Computed values

ordered K0.75Rb0.25CdCl3 in Im-3m by DFT (PBE) → crystal density 3.095 g/cc, mean nearest-neighbor separation 2.840 Å, lattice constant a 10.50 Å, average nearest-neighbor distance around Rb (CN = 12) 3.728 Å, average nearest-neighbor distance around K (CN = 12) 3.705 Å